{"compound": "Si2CN4", "space_group": "Aea2", "system": "Na on Si's site", "method": "r2SCAN with HSE06 band edges", "remark": "an unsure finite-size correction", "zero phonon line (electron capture at charge -2) [eV]": 3.05, "relaxation energy (electron capture at charge -2) [eV]": 0.92, "mean phonon energy (electron capture at charge -2) [meV]": 102, "lower bound on the Huang Rhys factor (electron capture at charge -2)": 9.0, "classical barrier to nonradiative capture (electron capture at charge -2) [eV]": 1.25, "emission width at 300 K (electron capture at charge -2) [eV]": 0.73}
{"compound": "short-circuited Mo(110)/Hf0.5Zr0.5O2(001)/Mo(110) capacitor with a polar Pca2_1 film", "system": "8 cation planes thick, ordered alloy, bcc Mo strained to fit the film, abrupt single-domain model, polarization counted from cubic fluorite, with 1/2 O removed and 1/2 N added for each outermost cation at its top interface, at the top electrode", "method": "LDA on r2SCAN+rVV10 geometries", "remark": "the same calculation in r2SCAN+rVV10 missed its lab check; includes any change in the interface's bonding", "change in the electron barrier on polarization switching (pointing away from the electrode minus toward it) [eV]": 0.01}
{"compound": "zinc-blende CdTe", "space_group": "F-43m", "system": "Ag on Cd's site next to Cl on Te's site, charge 0, atom: Te with 1 Ag at 2.71 Å and 3 Cd at 2.80 to 2.82 Å, 2.7 Å from the defect", "method": "HSE06 ΔSCF on r2SCAN geometries", "remark": "such values missed their lab check, which had only other elements", "core-level Te 3d binding-energy shift (relative to the perfect crystal) [eV]": -0.21}
{"compound": "amorphous oxide of In and Ga in the atomic ratio 3:1", "system": "O atom (bonded to 3 In and 1 Ga; 2.97 Å from the defect) at an O vacancy (charge +2; the missing O was bonded to 2 In and 1 Ga; nearest metals In at 2.3 Å, Ga at 2.3 Å, In at 2.4 Å, Ga at 3.2 Å and In at 3.4 Å)", "method": "r²SCAN", "remark": "not checked against measurements; a learned potential made the glass; includes a lasting rearrangement of the glass; without the cell's charged background, about 0.2 eV higher per unit of positive charge; with the core hole its sign may differ", "initial-state O 1s binding-energy shift (relative to its element's mean in the defect-free film) [eV]": 0.48, "initial-state O 1s binding-energy shift (relative to the same atom without the defect) [eV]": 0.44}
{"compound": "CH2 adsorbed on a (111) iridium surface already carrying 1.9 ethylcyclopentadienyl ligands per square nanometer", "system": "supercell area of 1.61 nm²", "method": "r2SCAN+rVV10//rev-vdW-DF2", "remark": "the same calculation in rev-vdW-DF2 missed its lab check on clean surfaces; an adsorbed state may be short-lived", "formation energy (against CH4(g) and H2(g)) [eV]": 0.77}
{"compound": "Si on Ga's site with added H near the interface of Al2O3 on GaN(0001)", "system": "6.1 Å deep in GaN, interface 1, Ga-face (0001) GaN/Al2O3", "method": "r²SCAN", "remark": "one site in one model; not checked against measurements", "binding energy (positive if bound) relative to interstitial H 5.1 Å into the GaN (Fermi level at the CBM of GaN) [eV]": 0.53}
{"compound": "ordered Ga0.5Al0.5Sb", "space_group": "P-4m2, no. 115", "system": "point defect Bi_Ga, atomically ordered alloy", "method": "DD-RSH-CAM", "remark": "spin-orbit coupling matters here, and is left out", "transition level above valence band (+1/0) [eV]": 0.51, "transition level below conduction band (+1/0) [eV]": 0.65}
{"compound": "HfSe2-supported SnSSe layer (Se-Sn-S upward) in AbC AcB registry", "system": "site letters run upward, cations lowercase and anions uppercase, layers constrained to equal in-plane lattice constants", "method": "LDA", "remark": "not checked against measurements", "valence band maximum relative to the vacuum above [eV]": -5.847, "conduction band minimum relative to the vacuum above [eV]": -5.583}
{"compound": "Al2O3 on Ge(001)", "system": "O atom (bonded to 1 Al at 1.88 Å and 2 Ge at 1.91 to 1.92 Å; 4.2 Å from the defect's centre; 0.6 Å into the amorphous Al2O3 from the interface) at a Ge dangling bond (backed by three Ge) with N in place of the Ge (charge -1; spin moment 1 μB; 1.2 Å into the Ge from the interface) in a stack", "method": "HSE06 ΔSCF", "remark": "atoms' shifts narrowly missed their lab check; one small model of the interface; the mean of any spin-split line", "core-level O 1s binding-energy shift (relative to the same atom without the defect) [eV]": -0.31}
{"compound": "reactant complex of the gas-phase abstraction Ta((CH3)3CN)(N(CH3)2)3 + CH3 → Ta((CH3)3CN)(CH3NCH2)(N(CH3)2)2 + CH4", "system": "doublet spin state", "method": "ωB97X-D3(BJ)", "C-H distance (bond that the reaction breaks) [Å]": 1.11, "C-H Mayer bond order (bond that the reaction breaks)": 0.95, "C-H distance (bond that the reaction forms) [Å]": 2.96, "C-H Mayer bond order (bond that the reaction forms)": 0.00}
{"compound": "ZrO2", "space_group": "P21/c, no. 14", "system": "baddeleyite, a < b < c, β = 99°, uniaxial tensile stress along [100]", "method": "r²SCAN", "remark": "on a k-mesh that may miss the band edges", "calculated band gap (at 10% tensile strain) [eV]": 3.58, "calculated band gap (at 11.2% tensile strain) [eV]": 3.52, "calculated band gap (at 11.9% tensile strain) [eV]": 3.46, "calculated band gap (at 12.2% tensile strain) [eV]": 3.46}
{"compound": "SiO2 on Si0.75Ge0.25(001) strained to Si", "system": "O atom (bonded to 2 Si at 1.60 Å with an angle of 164°; 5.5 Å from the defect's centre; 3.6 Å into the amorphous SiO2 from the interface) at interstitial H (charge +1; 4.8 Å into the amorphous SiO2 from the interface) in a stack", "method": "PBEsol ΔSCF on HSE06 geometries", "remark": "atoms' shifts narrowly missed their lab check; one small model of the interface; the alloy is an ordered stand-in", "core-level O 1s binding-energy shift (relative to the same atom without the defect) [eV]": 0.48, "initial-state part of the O 1s shift (relative to the same atom without the defect) [eV]": 0.47, "final-state (screening) part of the O 1s shift (relative to the same atom without the defect) [eV]": 0.01}
{"compound": "hydroxylated m-HfO2(-111) with 2.3 terminal and 2.3 bridging OH groups per nm²", "system": "band of the bend of OH bonded to two Hf (the highest in wavenumber of 3 such; one mode per cell) at the reacting site after the step O-H* + HfBr4 → O-HfBr3* + HBr, 1.3 nm² surface cell", "method": "r2SCAN+rVV10", "remark": "such values missed their lab check in r2SCAN+rVV10; the product may have lower forms", "harmonic wavenumber [cm-1]": 1088, "harmonic wavenumber with D in place of H [cm-1]": 789}
{"compound": "InGaZnO4 (amorphous, low density, 5.53 g/cm³)", "system": "O atom (bonded to 1 Ga and 2 Zn; to 1 Ga and 3 Zn without the defect; 1.83 Å from the defect) at interstitial H (charge +1; as a hydroxyl; nearest metals Ga at 2.3 Å, Zn at 2.4 Å, Zn at 2.5 Å, Zn at 2.5 Å and Ga at 2.9 Å)", "method": "r²SCAN", "remark": "such values missed their lab check; a learned potential made the glass", "quadrupole coupling C_Q of ¹⁷O [MHz]": 4.94, "field-gradient asymmetry η": 0.57}
{"compound": "bare NiAl(110)", "system": "ordered monolayer of the phosphonic acid C18H39O3P (R-PO(OH)2 → RPO3H* + ½ H2, R = octadecyl), 3.46 molecules per nm², 2 per cell", "method": "rev-vdW-DF2", "remark": "this kind of calculation missed its lab check", "monolayer thickness (from the uncoated surface's top atom to the molecules', not counting H) [Å]": 17.2}
{"compound": "amorphous Ta2O5", "system": "one Ne atom", "method": "rev-vdW-DF2 on r2SCAN+rVV10 geometries", "remark": "not checked against measurements; a learned potential made the glass", "solution energy at the lowest site (from the free gas, negative if bound, median over 5 cells) [eV]": 0.00}